Calculated properties

## ZnNi2O3 (space group P-3m1), (10-12) surface
r2SCAN results
ionization energy: 4.8 eV

## trigonal PdMgO$_3$ (space group P-31c), (0001) face
r²SCAN+rVV10 results
ionization energy: 7.9 eV

## monoclinic Al$_5$CoTe$_3$O$_{18}$ (space group C2/m), (311) face, NSP calculation
r2SCAN results
ionization energy: 6.5 eV

## rhombohedral NiHgO$_2$ (space group R-3m), (01-12) face
r²SCAN+U results
ionization energy: 5.3 eV

## trigonal Al$_6$NdLa$_5$O$_{18}$ (space group P321), (10-14) face
r2SCAN results
remark: 4f levels left out
ionization energy: 6.4 eV

## rhombohedral Be$_4$ZnSe$_5$ (space group R3m), (11-20) face
r2SCAN results
ionization energy: 6.0 eV

## monoclinic ZnI$_2$Cl (space group C2), (001) face
r2SCAN results
ionization energy: 6.5 eV

## NaCa2AlSe4 (space group Pmn21), (010) surface
r2SCAN results
ionization energy: 5.2 eV

## BP (space group P63mc), (11-20) surface
r²SCAN+rVV10 results
ionization energy: 5.7 eV

## rhombohedral AlGaCu$_2$O$_4$ (space group R-3m), (10-14) face
r2SCAN results
ionization energy: 4.8 eV

## orthorhombic BiNd$_2$O$_2$ (space group Cmce), (311) face
r²SCAN+rVV10 results
remark: 4f levels left out
ionization energy: 3.4 eV

## Bi2Sn3Te6 (space group C2/m), (10-1) surface
r²SCAN+rVV10 results
ionization energy: 4.6 eV